HSE06 predicts that Al$_{4}$Nb$_{3}$TaV$_{4}$ [No. 25] (biaxially strained by +0.5% in the (001) plane) has a volume of 15.5 Å3/atom.

MS-B86bl predicts that Ga$_{3}$N$_{5}$Sc$_{2}$ [No. 44] has a calculated minimum direct energy gap of 2.656 eV.

HSE06 predicts that LiMgRh$_{2}$ [No. 225] has a compression modulus of 115 GPa.

r2SCAN gives beta-Sn (uniaxial strain ε = -1.2% along [100]) a bulk resistivity at room temperature of 10.9 uOhm cm. Experiment gives unstrained Sn (body-centred tetragonal, I41/amd) a resistivity of 11.5 μΩ cm (298 K).